interstitial H in amorphous In-Ga-Zn oxide (In:Ga:Zn = 1:2:1), mean over sites | HSE06 (relaxed in HSE06) (remark: a learned potential made the glass; not checked against measurements; the RPA puts such levels lower in energy) | position of the (+1/-1) defect level below the bottom of the conduction band (hydride centres only in the -1 state): -0.62 eV
interstitial O in amorphous InGaZnO4, at a site where it rests at charge 0 as a peroxide ion, with O bonded to Ga at 1.95 Å, In at 2.29 Å, and O bonded to Ga at 1.90 Å, Zn at 1.97 Å | r2SCAN meta-GGA (remark: a learned potential made the glass; not checked against measurements, and a related check on crystals missed; the RPA puts such levels lower in energy; one site in one model) | (-2/0) transition level below the conduction band: 0.64 eV
peroxide-type STH defect (q = +2) in a-InGaZnO (In/Ga/Zn = 1/4/1), on atoms no more than a few Å from an O site at the VB top that originally had Ga–O bonds of 1.82 and 1.91 Å and one In–O bond of 2.10 Å | HSE06 hybrid DFT (remark: a learned potential made the glass; not checked against measurements, and a related check on crystals missed; one site in one model; includes a lasting rearrangement of the glass) | (0/+2) transition level below the conduction band: 1.95 eV | (0/+2) transition level above the valence band: 1.07 eV
N on O's site in amorphous In-Ga oxide (In:Ga = 1:2), at an O site originally bonded to Ga at 1.81 Å, Ga at 1.86 Å, In at 2.06 Å | DD-PBE0 (remark: a learned potential made the glass; not checked against measurements, and a related check on crystals missed; a single hole may be bound too weakly; one site in one model) | (0/+1) donor level below the conduction band: 1.72 eV | (-1/0) acceptor level below the conduction band: 1.11 eV | (0/+1) donor level above the valence band: 2.19 eV | (-1/0) acceptor level above the valence band: 2.79 eV
O interstitial in 1:3:6 (In:Ga:Zn) amorphous In-Ga-Zn oxide, at a site where it rests at charge 0 as a peroxide ion, with O bonded to Ga at 1.92 Å, Zn at 2.02 Å, and O bonded to Zn at 2.05 Å, Zn at 2.06 Å, In at 2.65 Å | DD-PBE0 (remark: a learned potential made the glass; not checked against measurements, and a related check on crystals missed; one site in one model) | (-2/0) transition level below the conduction band: 1.61 eV | (-2/0) transition level above the valence band: 1.99 eV
interstitial O in amorphous In-Ga oxide (In:Ga = 3:1), at a site where it rests at charge 0 as a peroxide ion, with O bonded to Ga at 2.07 Å, In at 2.25 Å, In at 2.61 Å, and O bonded to In at 2.05 Å, In at 2.19 Å | DD-PBE0 (remark: a learned potential made the glass; not checked against measurements, and a related check on crystals missed; a single hole may be bound too weakly; one site in one model) | (-1/0) acceptor level below the conduction band: 0.67 eV | (-2/-1) double acceptor level below the conduction band: 0.98 eV | (-1/0) acceptor level above the valence band: 2.33 eV | (-2/-1) double acceptor level above the valence band: 2.02 eV
interstitial molecular O<sub>2</sub> in amorphous gallium zinc oxide (Ga:Zn = 1:2), site beside a cavity, triplet O<sub>2</sub> when q = 0, no metal–O bond at either end | HISS (remark: a learned potential made the glass; not checked against measurements, and a related check on crystals missed; one site in one model) | (-2/0) transition level below the conduction band: 1.09 eV | (-1/0) acceptor level below the conduction band: 1.04 eV | (-2/-1) double acceptor level below the conduction band: 1.15 eV
interstitial O in amorphous In-Ga-Zn oxide (In:Ga:Zn = 5:1:3), at a site where it rests at charge 0 as a peroxide ion, with O bonded to Zn at 1.97 Å, In at 2.35 Å, and O bonded to In at 2.11 Å, In at 2.16 Å | HISS (remark: a learned potential made the glass; not checked against measurements, and a related check on crystals missed; a single hole may be bound too weakly; one site in one model) | (-1/0) acceptor level below the conduction band: 0.66 eV | (-2/-1) double acceptor level below the conduction band: 1.12 eV | (-1/0) acceptor level above the valence band: 2.28 eV | (-2/-1) double acceptor level above the valence band: 1.82 eV
N on O's site in amorphous In-Zn oxide (In:Zn = 1:3), at an O site originally bonded to Zn at 1.96 Å, Zn at 1.96 Å, Zn at 2.00 Å, Zn at 2.05 Å | DD-PBE0 (remark: a learned potential made the glass; not checked against measurements, and a related check on crystals missed; one site in one model) | (-1/+1) transition level below the conduction band: 1.27 eV | (-1/+1) transition level above the valence band: 1.57 eV
oxygen interstitial defect in a-In-Ga-O, In/Ga = 2/1, peroxide-type site, coordination in charge state 0: O_a (Ga 2.07 Å, In 2.31 Å, In 2.55 Å), O_b (In 2.14 Å, In 2.19 Å) | HSE06 hybrid DFT (remark: a learned potential made the glass; not checked against measurements, and a related check on crystals missed; the RPA puts such levels lower in energy; one site in one model) | (-2/0) transition level below the conduction band: 0.68 eV
interstitial H in amorphous Ga-Zn oxide (Ga:Zn = 5:1), 174-atom sample no. 2 | HISS (remark: a learned potential made the glass; not checked against measurements) | (+1/-1) transition level below the conduction band minimum (most stable site for each charge state, hydride only for charge -1): 0.20 eV | defect level +1/-1 below E<sub>C</sub> (positive = below the CBM), with each charge state at its minimum-energy site: 0.36 eV
interstitial H in amorphous In-Ga-Zn oxide (In:Ga:Zn = 2:3:1), 174-atom sample no. 1 | r2SCAN meta-GGA (remark: a learned potential made the glass; not checked against measurements; the RPA puts such levels lower in energy) | (+1/-1) transition level below the conduction band minimum (most stable site for each charge state, hydride only for charge -1): -0.97 eV | defect level +1/-1 below E<sub>C</sub> (positive = below the CBM), with each charge state at its minimum-energy site: -0.86 eV